According to HSE06, Si on La's site next to interstitial O in hexagonal La2O3 (P-3m1) (charge +2, spin 1/2, about Cs symmetry, nucleus: La with 8 O at 2.31 to 3.20 Å, 2.59 Å from the atom with the most spin, mean of 2 alike) (remark: the isotropic part lacks core polarization) has a smallest-magnitude principal value of the ¹³⁹La hyperfine tensor of 0.27 MHz, a principal ¹³⁹La hyperfine coupling of second-largest magnitude of -8.11 MHz and a largest-magnitude principal value of the HFC tensor A(¹³⁹La) of -8.62 MHz. According to HSE06, a defect pair of lanthanum on the aluminum site and copper in an interstitial position in alpha-Al2O3 (charge +3, spin 1, about C1 symmetry, nucleus: La with 9 O at 2.12 to 2.89 Å, part of the defect, 4.09 Å from the atom with the most spin) (remark: hardly checked against measurements for such a metal; the isotropic part lacks core polarization) has a smallest-magnitude principal value of the ¹³⁹La hyperfine tensor of 2.06 MHz, a principal ¹³⁹La hyperfine coupling of second-largest magnitude of 2.18 MHz and a largest-magnitude principal value of the HFC tensor A(¹³⁹La) of 11.0 MHz.